{"compound": "tetragonal α-cristobalite SiO2(101) slab covered by 2.4 OSi(CH3)3 and 2.4 OH per nm²", "system": "etch step (*O)Si(CH3)3 + HF(g) → (*O)SiF(CH3)2 + CH4(g) (HF replacing CH3), 1.63 nm² surface cell", "method": "RPBE//r²SCAN+rVV10", "remark": "r2SCAN+rVV10 missed its lab check on barriers", "reaction barrier with respect to the adsorbed reactant [eV]": 1.65, "transition-state energy vs. reactants at infinite separation [eV]": 1.66, "reverse barrier from the adsorbed products [eV]": 3.30}
{"compound": "Si(111) with every top Si atom bearing a single H", "system": "etch step (*Si)SiCl3 + HCl(g) → *SiH + SiCl4(g) (HCl breaking the last Si-Si back bond), 1.15 nm² surface cell", "method": "ωB97M-V//r²SCAN+rVV10", "remark": "r2SCAN+rVV10 missed its lab check on barriers", "reaction barrier with respect to the adsorbed reactant [eV]": 2.41, "transition-state energy vs. reactants at infinite separation [eV]": 2.21, "reverse barrier from the adsorbed products [eV]": 2.87, "E_a,overall (largest rise from any state to a later one, incl. desorption) [eV]": 2.41}
{"compound": "surface-fluorinated β-Ga2O3(010), 11.6 F nm⁻²", "system": "ligand transfer F* + SnCl4 → Cl* + SnFCl3, which hands Cl to a top Ga atom (originally bonded to 3 F and 2 O), 1.37 nm² surface cell", "method": "RPBE//r²SCAN+rVV10", "remark": "r2SCAN+rVV10 missed its lab check on barriers; a higher saddle may lie on the way; a lower path may exist; the barrier may be largely the molecule's release from another site; the surface is metastable, as it has a lower form", "reaction barrier with respect to the adsorbed reactant [eV]": 0.78, "transition-state energy vs. reactants at infinite separation [eV]": 0.92, "reverse barrier from the adsorbed products [eV]": 0.75, "E_a,overall (largest rise from any state to a later one, incl. desorption) [eV]": 0.92}
{"compound": "clean 2×1 surface of pseudomorphic Si0.75Ge0.25(001) with the Si in-plane lattice parameter (in-plane strain −1.0%)", "system": "reaction SiH3CH3(g) → SiH2CH3* + H* (dissociative adsorption) at the two atoms of one dimer (bare Ge and bare Ge), 2.36 nm² surface cell", "method": "HSE06-D3(BJ)//r²SCAN+rVV10", "remark": "r2SCAN+rVV10 missed its lab check on barriers; one random arrangement of the alloy", "activation energy with respect to the adsorbed reactant [eV]": 0.72, "saddle-point energy relative to the separated reactants [eV]": 0.05, "backward reaction barrier [eV]": 1.82, "energetic span of the reaction path (largest rise from any state to a later one) [eV]": 0.72}
{"compound": "hydroxylated anatase TiO2 (001) surface, 4.7 terminal OH nm⁻²", "system": "etch step *Ti + *OH + HF(g) + HF(g) → *Ti-F + HF(g) + H2O(g) (HF turning OH into H2O, with a second HF as the proton's relay), 1.28 nm² surface cell", "method": "r²SCAN+rVV10", "remark": "not checked against measurements", "reaction barrier with respect to the adsorbed reactant [eV]": 0.31, "transition-state energy vs. reactants at infinite separation [eV]": -0.99}
{"compound": "a-MoO3 with 4.1 OH/nm² (Mo native oxide model)", "system": "reaction OH* + aniline → NHPh* + H2O, 1.46 nm² supercell", "method": "r²SCAN+rVV10", "remark": "this method missed its lab check on barriers; an electron probably moves on adsorption; one patch of a glass that a learned potential made; the adsorbed molecule is an ion", "energy barrier with respect to the adsorbed state [eV]": 1.50}
{"compound": "clean tungsten (110) surface", "system": "reaction HexSH → C6H13S* + H* (by C-H scission; HexSH = hexanethiol), 1.13 nm² supercell", "method": "RPBE//r²SCAN+rVV10", "remark": "r2SCAN+rVV10 missed its lab check on barriers", "energy barrier with respect to the adsorbed state [eV]": 1.01, "E_TS − E(separated reactants) [eV]": 0.34}
{"compound": "InP(001)-(2×2), H-covered", "system": "reaction Al(CH3)3(g) + H* → Al(CH3)2* + CH4(g) (exchange with a surface group; the molecule's C atom bonds to the surface group's H atom, and the rest of the molecule stays on the surface) at a surface P atom, 1 H atom per dimer, A_cell = 1.39 nm²", "method": "ωB97M-V//r²SCAN+rVV10", "remark": "not checked against measurements", "activation energy with respect to the adsorbed reactant [eV]": 1.18, "saddle-point energy relative to the separated reactants [eV]": 0.05, "reverse barrier from the adsorbed products [eV]": 1.20}
{"compound": "clean (001) surface of germanium with 2×1 periodicity", "system": "reaction B (second layer) + Ge (top layer) → B (top layer) + Ge (second layer) (direct exchange between the top two layers; the two bonded atoms swap places directly, with no adatom or vacancy to help), 2.56 nm² surface cell", "method": "rev-vdW-DF2//r²SCAN+rVV10", "remark": "not checked against measurements; a bare dimer is flat rather than buckled in some state", "activation energy barrier (E_a) [eV]": 1.87, "backward reaction barrier [eV]": 1.56}
{"compound": "amorphous SiBCN network in which 8% of the atoms are hydrogen (simulation cell Si28B24N54C8H10)", "system": "reaction B-C + NH3 → B-NH2 + H-C of one molecule with one B-C bond, avg. over 3 typical bond sites", "method": "rev-vdW-DF2 on r²SCAN+rVV10 geometries", "remark": "barely checked against measurements; the glass is a bond-switching model; this glass's gap and easiest reactions may be those of defects; probably about 0.2 eV too low, to judge by coupled cluster on molecules; at some sites it includes the molecule's move from another atom, where it may react more easily", "activation energy relative to the molecule's lowest-energy state next to the bond [eV]": 2.63}
{"compound": "a-Si3N4 surface bearing 4.3 NH2 groups and 4.3 NH groups per nm²", "system": "reaction N-H* + Hf(OiPr)4 → N-Hf(OiPr)3* + iPrOH (Hf(OiPr)4 = tetraisopropoxohafnium) at a full inhibitor layer of acetylacetone (enol) (bound by Hacac + NH2* → C5H7O2* + NH3; 3.4 per nm²), 1.16 nm² supercell", "method": "HSE06-D3(BJ)//r²SCAN+rVV10", "remark": "not checked against measurements; crowded by its periodic images; from a constrained structure, not a true saddle; its edge-sharing tetrahedra may be unusually reactive; one patch of a glass that a learned potential made; the slab has a lower form", "energy barrier with respect to the adsorbed state [eV]": 5.77}
{"compound": "Si(001)-(2×1):Cl at an in-plane strain of +1.5%", "system": "reaction C (second layer) + Si (top layer) → C (top layer) + Si (second layer) (direct exchange between the top two layers; the two bonded atoms swap places directly, with no adatom or vacancy to help), 2.44 nm² surface cell", "method": "rev-vdW-DF2//r²SCAN+rVV10", "remark": "not checked against measurements", "activation energy barrier (E_a) [eV]": 2.73, "reverse barrier from an intermediate [eV]": 1.61}
{"compound": "Ge(100)(2×1) with two H atoms per dimer (one on each Ge)", "system": "etch step (*Ge)2(*GeH)GeF + HF(g) + NH3(g) → (*Ge)(*GeH)GeF2 + *GeH + NH3(g) (HF breaking the Ge-Ge back bond, with NH3 as the proton's relay), 1.28 nm² surface cell", "method": "HSE06-D3(BJ)//r²SCAN+rVV10 with a ωB97M-V cluster correction", "remark": "r2SCAN+rVV10 missed its lab check on barriers; a higher saddle may lie on the way; the saddle covers only a later part of the step", "reaction barrier measured from the adsorbed initial state [eV]": 1.63, "relative TS energy (separated reactants = 0) [eV]": 0.55}
{"compound": "clean (100) surface of TiN", "system": "reaction Ru(EtCp)(dmpd) → Ru(EtCp)* + dmpd* (Ru(EtCp)(dmpd) = (2,4-dimethylpentadienyl)(ethylcyclopentadienyl)ruthenium) at a full inhibitor layer of acetylacetone (enol) (bound by Hacac → C5H7O2* + ½ H2; 3.4 per nm²), less one molecule per cell,, 1.78 nm² supercell", "method": "r²SCAN+rVV10", "remark": "not checked against measurements; from a constrained structure, not a true saddle; its electronic state is in doubt", "energy barrier with respect to the adsorbed state [eV]": 4.99}
{"compound": "Si0.5Ge0.5(100)-(2×1), with one H on each dimer atom", "system": "etch step (*Si)2(*SiH)GeF + HF(g) → (*Si)(*SiH)GeF2 + *SiH (HF breaking the Ge-Si back bond), at a site where one Ge atom starts bonded to F at 1.76, Si at 2.40, Si at 2.41, Si at 2.45 Å, 1.22 nm² cell", "method": "ωB97M-V//r²SCAN+rVV10", "remark": "r2SCAN+rVV10 missed its lab check on barriers; one random arrangement of the alloy", "reaction barrier with respect to the adsorbed reactant [eV]": 2.07, "transition-state energy vs. reactants at infinite separation [eV]": 1.52, "backward reaction barrier [eV]": 1.64}
{"compound": "OH-terminated α-Al2O3(0001) with a bridging-OH coverage of 15.3 per nm²", "system": "reaction O-H* + MgCp2 → O-Mg(C5H5)* + CpH (first ligand exchange), 1.37 nm² surface cell", "method": "r²SCAN+rVV10", "remark": "this method missed its lab check on barriers; a higher saddle may lie on the way", "activation energy with respect to the adsorbed reactant [eV]": 0.79, "saddle-point energy relative to the separated reactants [eV]": -0.33, "reverse barrier from an intermediate [eV]": 0.93, "E_a,overall incl. desorption (largest energy increase from any state to a later one) [eV]": 0.98}